Calculated properties

Within r2SCAN with HSE06 band edges + a hydrogenic model with r2SCAN's band mass, carbon on the antimony site in Al8SbAs7 (F-43m) (ordered alloy, under the most favorable growth conditions for the defect, Δμ_C = 0 eV and Δμ_Sb = -0.16 eV relative to the elemental phases) (remark: not checked against measurements) is found to have a formation energy at the VBM for charge state 0 of 1.35 eV.

One impact of a neutral 50 eV Ar atom on α-quartz SiO2(0001) slab carrying 9.7 geminal silanols per nm², onto which 5.6 HF per nm² were placed (incident along the normal, aimed at a point 0.1 Å from the highest Si atom, on a line that passes 0.63 Å from O 3.1 Å above the top and 0.63 Å from H 2.6 Å above the top, slab at 0 K, at the moment of the greatest force on the projectile) was studied in HSE06 on r2SCAN geometries (remark: not checked against measurements; one trajectory, not a mean), where its E_pot relative to the resting slab plus the isolated projectile equals 13.26 eV.

Within one-shot HSE06 on r2SCAN+rVV10 orbitals and geometries, an unsupported (010) nanosheet comprising 6 cationic layers of orthorhombic Pca21-Hf0.5Zr0.5O2 (polarization along c, Hf and Zr in alternating planes, 2×1 cell, clean surfaces, 1 Sr substituting for Hf and 1 O vacancy per 53 Å² cell, dopants in the central layers) (remark: not checked against measurements; includes a lasting rearrangement of the host; includes a rearrangement of a face) is found to have a dissolution energy of rocksalt SrO with displaced host cations forming monoclinic HfO2 of -0.025 eV per Sr.

the reaction Ru(PhEt)* → Ru* + PhEt* on Ru(10-15) (PhEt: ethylbenzene) was studied in harmonic transition-state theory on r2SCAN+rVV10//rev-vdW-DF2 (remark: the same calculation in rev-vdW-DF2 missed its lab check on barriers; an adsorbate's ring lies on the surface, and has nearly left its metal; the barrier may be too low, as DFT didn't follow the whole path), where its log10 of the forward rate coefficient in s⁻¹ at 200 °C equals 1.7, its log10 of the forward rate coefficient in s⁻¹ at 300 °C equals 3.6 and its log10 of the forward rate coefficient in s⁻¹ at 400 °C equals 5.0.

Within LAK on r2SCAN geometries, an O atom (bonded to 1 In and 2 Zn; 3.18 Å from the defect) at an O vacancy (charge +2; the missing O was bonded to 1 In and 2 Ga; nearest metals Ga at 1.8 Å, In at 2.4 Å, Ga at 2.7 Å, Ga at 3.2 Å and In at 3.6 Å) in a-InGaZnO (In:Ga:Zn = 1:1:2) (remark: such values missed their lab check; a learned potential made the glass) is found to have a ¹⁷O quadrupole coupling constant (C_Q) of -3.60 MHz.

The reaction Si-O + H2S → Si-SH + H-O of one molecule with one Si-O bond in borophosphosilicate glass with three B and two P to 14 Si (modelled as Si28B6P4O75) (at one 1.62 Å bond picked for a low transition state, with the attacked Si bonded to 4 O, and the leaving O to 2 Si at an angle of 144° to the bond) was studied in rev-vdW-DF2 on r2SCAN+rVV10 geometries (remark: barely checked against measurements; the glass is a bond-switching model; probably about 0.2 eV too low, to judge by coupled cluster on molecules), where its reaction barrier measured from the free molecule and the empty glass equals 1.03 eV and its reaction barrier measured from the molecule's most stable state beside the bond equals 1.31 eV.

Within r²SCAN, an In atom (bonded to 6 O; 3.85 Å from the defect) at an O vacancy (charge +2; the missing O was bonded to 4 In; nearest metals In at 2.0 Å, In at 2.2 Å, In at 2.3 Å, In at 2.3 Å and Ga at 3.4 Å) in a-InGaZnO (In:Ga:Zn = 10:1:1) (remark: not checked against measurements; a learned potential made the glass; without the cell's charged background, about 0.2 eV higher per unit of positive charge; with the core hole its sign may differ) is found to have an In 1s binding energy shift without final-state effects, relative to the In average in the defect-free film of -0.14 eV and a ΔEB(In 1s, initial state) with respect to the same site in the defect-free cell of -0.03 eV.

Substitutional Sn on the Si site at the Si-core 90° Shockley partial in carborundum (SiC) (F-43m) (Burgers vector 1/6⟨112⟩, line along ⟨110⟩, glide plane (111), core structure: glide set, with the double-period reconstruction, one defect per 12.3 Å of line) was studied in dielectric-dependent r2SCAN hybrid on r2SCAN geometries (remark: the same calculation in r2SCAN missed its lab check in Si), where its segregation energy to the dislocation for charge state 0, sign chosen so that positive means attraction equals 0.95 eV.

Within r2SCAN+rVV10, the reaction InMe3 → InMe2* + Me* (dissociative adsorption) on clean monoclinic ZrO2 (-111) surface (slab area 1.33 nm² per cell) (remark: charges from the smooth valence density) is found to have a total atomic charge from Bader analysis of the atoms that came from the gas, products adsorbed of 0.14 e.

A surface Sn atom (bonded to 5 O, and to O of the adsorbate; 1.9 Å below the adsorbate-free surface's top heavy atom) beside the adsorbed product of the step OH* + EtOH → OEt* + H2O on hydroxylated rutile SnO2(110), with 4.7 terminal OH and 4.7 bridging OH per nm² (coverage 0.78 per nm²) was studied in PBEsol ΔSCF on r2SCAN+rVV10 geometries (remark: its lab check passed, but had no case like this; its calibration, in a metal, may not carry over; the product may have lower forms), where its BE(Sn 3d5/2) relative to E_vac of the surface prior to adsorption (single-line experimental calibration) equals 491.78 eV.

Within optB88-vdW//rev-vdW-DF2, the reaction Al(Me-amd)I2* → Al(Me-amd)I* + I* on Al/Cu-terminated η2-CuAl(001) (axes b < c < a) (Me-amd: N,N'-dimethylacetamidinate) (remark: the same calculation in rev-vdW-DF2 missed its lab check) is found to have a barrier height from the adsorbed reactant to the transition state of 0.12 eV and an ETS − E(gas-phase reactant) of -2.81 eV.

Within ωB97M-V/SMD//B3LYP-D4, Si–O bond cleavage by aqueous F⁻ in the low-k organosilicate cluster model Si(CH3)F2-OSiH3 (1 M etchant, 3 more waters treated explicitly, associative channel) (remark: this method missed its lab check; rough, as its top isn't a saddle) is found to have an in vacuo electronic energy contribution to the free energy of activation at 25 °C of -43.5 kJ mol⁻¹, a continuum solvation contribution to ΔG‡ at 25 °C of 55.6 kJ mol⁻¹, a zero-point correction to the Gibbs free energy barrier at 25 °C of 5.9 kJ mol⁻¹, a thermal enthalpy contribution to the Gibbs free energy of activation at 25 °C of -2.5 kJ mol⁻¹ and a -TΔS term in the Gibbs free energy barrier at 25 °C of 60.3 kJ mol⁻¹.